Formula & Symmetry & System & Method & Remark & Energy of formation [eV] \\
\hline
NaNiSO4F & C2/c & neutral Na vacancy, 32-atom cell, from the pure elements & r²SCAN & not the ground state & 4.9 \\
Ga3Al3PAs5 & Pmm2 & neutral Ga-on-As antisite (next to 4 Al), 24-atom cell, from the pure elements & PET-OMat-S (machine-learned potential) & - & 2.8 \\
La$_{2}$Ru$_{2}$GeSi & P4mm & neutral Ru-site vacancy (V$_{\mathrm{Ru}}$), relative to the pure elements, supercell of 24 atoms & r²SCAN & - & 1.9 \\
Zr$_{4}$FeGa & P4/mcc & neutral interstitial C (C$_{\mathrm{i}}$), relative to the pure elements, supercell of 24 atoms & LDA & doubtful: it includes the strain energy of another functional's geometry & -0.4 \\
Fe$_{4}$NiGa$_{2}$ & R$\bar{3}$m & neutral interstitial C (C$_{\mathrm{i}}$), relative to the pure elements, supercell of 28 atoms & GGA-PBEsol & - & 1.5 \\
Pb$_{5}$CdSe$_{3}$Te$_{3}$ & Pmm2 & neutral Te on the Pb site (Te$_{\mathrm{Pb}}$) (site 1 of 5), relative to the pure elements, supercell of 24 atoms & GGA-PBEsol & - & 1.8 \\
In2GaPAs2 & P1 & neutral Ga vacancy, 36-atom cell, from the pure elements & r2SCAN+D3(BJ)+SOC & doubtful: it includes the strain energy of another functional's geometry & 4.2 \\
BaAg3Sb2 & P-1 & neutral Ag vacancy (next to 7 Ag and 3 Sb), 24-atom cell, from the pure elements & r²SCAN & - & 0.2 \\
Rh$_{3}$Ni$_{5}$ & I$\bar{4}$m2 & neutral Rh-site vacancy (V$_{\mathrm{Rh}}$) (next to 10 Ni and 2 Rh), Rh-rich limit, 32-atom supercell & PET-OMat-S (machine-learned potential) & - & 1.4 \\
Ge11C & C2 & neutral Ge vacancy (site 3 of 6), 24-atom cell, Ge-rich & HSE & doubtful: it includes the strain energy of another functional's geometry & 0.9 \\
Ag2Al3 & R-3m & neutral Al vacancy (next to 3 Ag and 9 Al), 35-atom cell, Al-rich & MACE-MPA-0 (machine-learned potential) & - & 0.6 \\
Rb$_{2}$ScInBr$_{6}$ & R$\bar{3}$ & neutral Rb-site vacancy (V$_{\mathrm{Rb}}$), relative to the pure elements, supercell of 30 atoms & HSE & - & 4.1 \\
La$_{2}$AuSb$_{4}$ & P$\bar{4}$m2 & neutral Au-site vacancy (V$_{\mathrm{Au}}$), relative to the pure elements, supercell of 28 atoms & PET-OMat-S (machine-learned potential) & - & 1.2 \\
Zr$_{10}$In$_{3}$Bi$_{3}$ & P$\bar{6}$2m & neutral Zr-site vacancy (V$_{\mathrm{Zr}}$) (8-fold site), relative to the pure elements, supercell of 32 atoms & PET-OMat-S (machine-learned potential) & - & 1.6 \\
Mo$_{2}$VSnS$_{8}$ & P3m1 & neutral Mo-site vacancy (v$_{\mathrm{Mo}}$) (site 2 of 2), relative to the pure elements, supercell of 36 atoms & r2SCAN+rVV10 & - & 6.0 \\
Ca$_{3}$Ir$_{2}$Ga & R$\bar{3}$c & neutral Ir-site vacancy (V$_{\mathrm{Ir}}$), relative to the pure elements, supercell of 24 atoms & r2SCAN+SOC & doubtful: it includes the strain energy of another functional's geometry & 1.4 \\